r2SCAN+rVV10 run on pyrochlore lanthanum dititanate (Fd-3m) finished: heat of formation = -3.64 eV per atom
r2SCAN+rVV10 run on TlBrF (Pm), (110) surface (remark: may be polar) finished: E_surf = 0.32 J/m²
r2SCAN run on CuSn2As3 (Cc) finished: crystallographic density D_x = 5.69 g cm⁻³, E_compound − E_competing phases = -51 meV per atom, cohesive energy per atom = 3.25 eV per atom, Fermi-level density of states = 0.02 per eV per atom
r2SCAN run on orthorhombic hafnium carbodiimide (Pbcn) finished: high-frequency dielectric constant ε_∞ (r2SCAN) = 4.10